Computed values

compound, space group, case, method, remark, "lowest resonant phonon-scattering frequency (sharp or broad, from the scattering phase shifts) [THz]"
4H-silicon carbide, -, "interstitial As atom (As(i)), 4H polytype, neutral, 1 unpaired electron", HSE06 (partly with r2SCAN force constants) + T-matrix, "not checked against measurements; leaves out scattering by the defect's spin or reorientation; from a small supercell, whose images affect the defect strongly", 4.7
indium gallium zinc oxide, R3m, "vacant O lattice site, ordered model, (1 Zn + 3 In)-coordinated O site, neutral", PBEsol (partly with r2SCAN force constants) + T-matrix, "not checked against measurements; the real, disordered material conducts heat much less well; a lower structure may have been missed; this charge state may not be the stable one", 1.6